First-principles data

* Ta3Mn (Pm-3n), neutral Mn vacancy, 32-atom cell: HSE06 density of states within about 0.4 eV of the Fermi energy 0.683 states/eV per atom
* fluorite-type In2Au, yttrium substitutional on indium, on 1 of 16 sublattice sites: r²SCAN density of states within about 0.4 eV of the Fermi energy 0.339 states/eV per atom
* Mo3TiSTe7 (Pm, No. 6), chlorine substitutional on tellurium (site 1 of 7), on 1 of 14 sublattice sites: LDA density of states within about 0.4 eV of the Fermi energy 0.496 states/eV per atom
* SrNiCuSi (strontium nickel copper silicide) (P-6m2, No. 187), gold substitutional on copper, on 1 of 8 sublattice sites: HSE06 density of states within about 0.4 eV of the Fermi energy 0.389 states/eV per atom
* uranium trisilicide (USi3) (Pm-3m, No. 221), hafnium substitutional on uranium, Hf doping level: 25%: HSE06 density of states within about 0.4 eV of the Fermi energy 0.451 states/eV per atom
* Ta3NbC2N2 (P-6m2): GGA-PBEsol density of states within about 0.4 eV of the Fermi energy 0.497 states/eV per atom
* BaIrIn4 intermetallic (Pmma, No. 51): HISS density of states within about 0.4 eV of the Fermi energy 0.286 states/eV per atom
* Zr4N5 (zirconium nitride) (C2/m, No. 12), neutral nitrogen-site vacancy (6-fold site), 27-atom simulation cell: HISS density of states within about 0.4 eV of the Fermi energy 0.210 states/eV per atom
* BaSr2Mg intermetallic (C2/m, No. 12): GGA-PBEsol density of states within about 0.4 eV of the Fermi energy 1.182 states/eV per atom
* Ag8Sn (I4/mmm), Cu substituting for Ag (next to 10 Ag and 2 Sn), 1 in 24: GGA-PBEsol density of states within about 0.4 eV of the Fermi energy 0.273 states/eV per atom
* TiNb2Sn (P42/mmc), Zr substituting for Nb, 1 in 16: r²SCAN density of states within about 0.4 eV of the Fermi energy 1.172 states/eV per atom
* YZrGe (yttrium zirconium germanide) (I4/mmm, No. 139): r2SCAN+D3(BJ)+SOC density of states within about 0.4 eV of the Fermi energy 0.958 states/eV per atom